Calculated properties

rhombohedral ordered Mg0.75Zn0.25O (R-3m), (11-20) facet, 6.0 Å thick by PBE => theoretical minimum direct band gap 1.388 eV
Bi3Sb5S6Se6, sheet by LDA (remark: doubtful: it includes the strain energy of another functional's geometry) => mixing energy relative to isostructural Bi4S3Se3 and Sb4S3Se3 sheets -6.555 meV/atom